DFT results

Compound  Symmetry  Functional  Lowest ω_opt(Γ) (< 0 if imaginary) [cm^-1]
Te2Ta2S9  Fdd2  MACE-MPA-0+D3(BJ) (machine-learned potential)  20.03